SOGGA predicts that LaNiO3 [Imma, no. 74] (-3% (001) biaxial strain) has a density of states within about 0.2 eV of the Fermi energy of 0.305 states/eV per atom, a strain energy of 19.08 meV/atom and a mean in-plane stress σ∥ (positive = tensile) of -9.710 GPa.